First-principles data

1T-TaTe2 (space group #164) by r2SCAN+rVV10 => mass density 8.83 g/cm³, energy above the lowest-energy combination of other phases 39 meV per atom, E_coh 4.84 eV atom⁻¹, density of states at the Fermi level 0.59 per eV per atom; vs experimental value: TaTe2 (C2/m): density = 9.4 g/cm³
NpI3 (space group Cmcm) by r2SCAN+rVV10 => V/N 38 Å^3/atom
Al4Bi3As (space group I-42m) by HSE06 => theoretical band-gap energy 0.8 eV
La2Ru2Sn (space group #15) by r2SCAN => K_0 89 GPa
(001) W3Al2Si4 surface (space group #5) by r2SCAN => E_surf 2.2 J m⁻²
wurtz-stannite Li2CdSnS4 by the study of doping limits (r2SCAN, against HSE06's band edges) => n-type pinning energy below the CBM 0.58 eV, p-type doping limit above the VBM 1.01 eV, higher of the two doping limits, each measured into the gap from its band edge 1.01 eV
KYRuH6 (space group #216) by r2SCAN => mass density 4.04 g/cm³, energy above the lowest-energy combination of other phases -2 meV per atom, E_coh 3.30 eV atom⁻¹
Sr3Ru2O7 (space group #139) by r2SCAN => K_0 156 GPa
YTa3C4 (space group #166) by r2SCAN => mass density 11.69 g/cm³, energy above the lowest-energy combination of other phases 7 meV per atom, E_coh 7.97 eV atom⁻¹, density of states at the Fermi level 0.22 per eV per atom
CuAlTe2 (space group I-42d) by the study of doping limits (r2SCAN+rVV10, against HSE06's band edges) => p-type doping limit above the VBM -0.33 eV, n-type pinning energy below the CBM 1.44 eV, higher of the two doping limits, each measured into the gap from its band edge 1.44 eV
Sm8Pd7InSb16 (space group I-4m2) by PBEsol (remark: 4f levels left out) => theoretical band-gap energy 0.0 eV
FeCo2Al4 (space group #139) by r2SCAN => lowest antisite pair formation energy 0.20 eV
ZrMo7S16 (space group #8) by r2SCAN+D4 => magnetic moment 0.0 Bohr magnetons per atom
(110) AgCdGaTe3 surface (space group #122) by r2SCAN+rVV10 => E_surf 0.4 J m⁻²
Hf2Ti3Si4 (space group #14) by r2SCAN => magnetic moment 0.0 Bohr magnetons per atom
Zn2WO4 (space group C2/c) by r2SCAN+U => E_f -1.7 eV atom⁻¹
Al8As7N (space group #216) by r2SCANh => V/N 21 Å^3/atom
ordered GeSe0.8S0.2 (space group #12), neutral vacancy on the S sublattice, S-rich by r2SCAN => formation energy E_f 2.4 eV
4Hb-TaS2 (space group P63/mmc), (0001) surface by r2SCAN => E_surf 0.1 J m⁻²
SrYCl5 (space group #15) by HSE06 => theoretical band-gap energy 5.3 eV
Pt3Sn2 (space group #62) by r2SCAN => V/N 19 Å^3/atom
(10-13) CeAuGe surface (space group #186) by r2SCAN => E_surf 1.1 J m⁻²
(001) Ti3Re2Sn surface (space group #123) by r2SCAN => E_surf 1.4 J m⁻²
Mn3Ga (space group #139) by r2SCAN => K_0 76 GPa